the surface reaction SiH2I2* → SiHI2* + H* over CoSi(100) (Co/Si termination) at a Me-amd coverage of 3.2 per nm² (1.56 nm² cell, Me-amd: N,N'-dimethylacetamidinate) was studied in optB88-vdW//rev-vdW-DF2 (remark: the same calculation in rev-vdW-DF2 missed its lab check on clean surfaces' barriers; the layer has a lower arrangement that the search missed; the barrier may be too low, as DFT didn't follow the whole path; any barrier to entering the layer is left out), where its energy of the transition state relative to the gas-phase reactant equals 0.02 eV.

the reactant complex of the gas-phase protolysis Ta((CH3)3CN)(N(CH3)2)3 + (CH3)2NNH2 → Ta(CH3N(CH3)NH)((CH3)3CN)(N(CH3)2)2 + HN(CH3)2 (S = 0) was studied in r²SCAN-D4//ωB97X-D3(BJ) (remark: not checked against measurements), where its enthalpy at 298 K relative to the separated reactants equals -42.7 kJ/mol.